{"formula": "reaction Ru(cymene)(tmm)(g) + 4 CH3CH2OH(g) → Ru(s) + 4 CH3CHO(g) + 7 C2H4(g)", "case": "cymene: p-cymene, tmm: trimethylenemethane", "xc": "optB88-vdW//rev-vdW-DF2", "remark": "this method missed its lab check, putting depositions too far uphill", "electronic reaction energy [eV]": 5.25, "reaction free energy with each gas at 1 bar (200 °C) [eV]": -0.43, "reaction free energy with each gas at 1 bar (300 °C) [eV]": -1.45, "reaction free energy with each gas at 1 bar (400 °C) [eV]": -2.46}
{"formula": "reaction Ti(N(CH3)2)2Cl2(g) + 11/3 Al(C2H5)3(g) → Al3Ti(s) + 2/3 AlCl3(g) + 2 CH3NCH2(g) + 11 C2H4(g) + 13/2 H2(g)", "xc": "rev-vdW-DF2", "remark": "this method missed its lab check, putting depositions too far uphill", "electronic reaction energy [eV]": 12.30, "reaction free energy with each gas at 1 bar (200 °C) [eV]": 0.93, "reaction free energy with each gas at 1 bar (300 °C) [eV]": -1.04, "reaction free energy with each gas at 1 bar (400 °C) [eV]": -3.00}
{"formula": "reaction MoCl5(g) + 2 SiHCl3(g) + 9/2 H2(g) → MoSi2(s) + 11 HCl(g)", "xc": "rev-vdW-DF2", "remark": "this method missed its lab check, putting depositions too far uphill", "electronic reaction energy [eV]": 3.69, "reaction free energy with each gas at 1 bar (200 °C) [eV]": 1.41, "reaction free energy with each gas at 1 bar (300 °C) [eV]": 0.93, "reaction free energy with each gas at 1 bar (400 °C) [eV]": 0.47}
{"formula": "reaction Zn(C2H5)2(g) + MoO2Br2(g) → Mo(s) + ZnBr2(g) + C2H6(g) + 2 CO(g) + 2 H2(g)", "xc": "r²SCAN+rVV10//rev-vdW-DF2", "remark": "this method missed its lab check, putting depositions too far uphill", "electronic reaction energy [eV]": 2.12, "reaction free energy with each gas at 1 bar (200 °C) [eV]": -0.76, "reaction free energy with each gas at 1 bar (300 °C) [eV]": -1.27, "reaction free energy with each gas at 1 bar (400 °C) [eV]": -1.77}
{"formula": "reaction Ir(CH2CHCH2)3(g) + 9 (CH3)2NNH2(g) → Ir(s) + 9 CH3NCH2(g) + 9 HCN(g) + 33/2 H2(g)", "xc": "r²SCAN+rVV10//rev-vdW-DF2", "remark": "this method missed its lab check, putting depositions too far uphill", "electronic reaction energy [eV]": 18.10, "reaction free energy with each gas at 1 bar (200 °C) [eV]": -3.35, "reaction free energy with each gas at 1 bar (300 °C) [eV]": -6.86, "reaction free energy with each gas at 1 bar (400 °C) [eV]": -10.42}
{"formula": "reaction Ni(Me-amd)2(g) + Si2H6(g) → NiSi2(s) + HMe-amd(g) + CH3NCCH2(g) + CH2NH(g) + 3 H2(g)", "case": "HMe-amd: N,N'-dimethylacetamidine, Me-amd: N,N'-dimethylacetamidinate", "xc": "optB88-vdW//rev-vdW-DF2", "remark": "this method missed its lab check, putting depositions too far uphill", "electronic reaction energy [eV]": 0.40, "reaction free energy with each gas at 1 bar (200 °C) [eV]": -2.32, "reaction free energy with each gas at 1 bar (300 °C) [eV]": -2.83, "reaction free energy with each gas at 1 bar (400 °C) [eV]": -3.34}
{"formula": "reaction Rh(EtCp)(CO)2(g) + 41/2 O3(g) → Rh(s) + 9 CO2(g) + 41/2 O2(g) + 9/2 H2O(g)", "xc": "optB88-vdW//rev-vdW-DF2", "remark": "this method missed its lab check, putting depositions too far uphill", "electronic reaction energy [eV]": -71.05, "reaction free energy with each gas at 1 bar (200 °C) [eV]": -79.09, "reaction free energy with each gas at 1 bar (300 °C) [eV]": -80.84, "reaction free energy with each gas at 1 bar (400 °C) [eV]": -82.55}
{"formula": "reaction 2 Ru(Me-amd)2(CO)2(g) + 3 SiH2I2(g) → Ru2Si3(s) + 4 CH3NCCH2(g) + 4 HCN(g) + 4 CO(g) + 9 H2(g) + 3 I2(g)", "case": "Me-amd: N,N'-dimethylacetamidinate", "xc": "rev-vdW-DF2", "remark": "this method missed its lab check, putting depositions too far uphill", "electronic reaction energy [eV]": 18.43, "reaction free energy with each gas at 1 bar (200 °C) [eV]": 3.69, "reaction free energy with each gas at 1 bar (300 °C) [eV]": 1.11, "reaction free energy with each gas at 1 bar (400 °C) [eV]": -1.49}
{"formula": "reaction Ti(CH3)2Cp2(g) + 4 SiH3Cl(g) → TiSi2(s) + 2 SiCl2(g) + 6 C2H4(g) + 2 H2(g)", "xc": "r²SCAN+rVV10//rev-vdW-DF2", "remark": "this method missed its lab check, putting depositions too far uphill", "electronic reaction energy [eV]": 4.25, "reaction free energy with each gas at 1 bar (200 °C) [eV]": 0.79, "reaction free energy with each gas at 1 bar (300 °C) [eV]": 0.04, "reaction free energy with each gas at 1 bar (400 °C) [eV]": -0.70}
{"formula": "reaction NbH3Cp2(g) + Si2Cl6(g) + 5/2 H2(g) → NbSi2(s) + 2 CpH(g) + 6 HCl(g)", "xc": "rev-vdW-DF2", "remark": "this method missed its lab check, putting depositions too far uphill", "electronic reaction energy [eV]": 3.91, "reaction free energy with each gas at 1 bar (200 °C) [eV]": 1.38, "reaction free energy with each gas at 1 bar (300 °C) [eV]": 0.85, "reaction free energy with each gas at 1 bar (400 °C) [eV]": 0.32}
{"formula": "the reaction Co(acac)3(g) + 2 SiH3Cl(g) → CoSi2(s) + 2 CH3CCH(g) + 3 CH2CO(g) + 3 CO(g) + 11/2 H2(g) + 2 HCl(g)", "case": "acac: acetylacetonate", "xc": "optB88-vdW//rev-vdW-DF2", "remark": "this method missed its lab check, putting depositions too far uphill", "electronic reaction energy [eV]": 13.56, "reaction free energy with each gas at 1 bar (200 °C) [eV]": 3.11, "reaction free energy with each gas at 1 bar (300 °C) [eV]": 1.26, "reaction free energy with each gas at 1 bar (400 °C) [eV]": -0.59}